Q: What does r2SCAN with HSE06 band edges give for Ta₃Ti/a-HfO₂ (remark: a learned potential made the glass; doubtful)?
A: The hole barrier height is 4.17 eV.

Q: What does r2SCAN with hybrid band edges give for the a-Si₀.₇Tb₀.₃O₁.₁₃N₀.₄₈/GaN interface (remark: a learned potential made the glass; 4f levels left out)?
A: The valence band offset (barrier for holes from GaN into Si₀.₇Tb₀.₃O₁.₁₃N₀.₄₈) is 0.333 eV.